{"formula": "PbNbS3", "sg": "#221", "xc": "GGA-PBEsol", "volume [Å³/atom]": 21.9}
{"formula": "Ca2NiO3F", "sg": "#129", "case": "in the unit cell of Sr2NiO3F", "xc": "GGA-PBEsol", "density of states within about 0.4 eV of the Fermi level [states/eV per atom]": 0.325, "spin polarisation near the Fermi level [%]": 11.27, "largest spin moment on one atom [μB]": 0.665}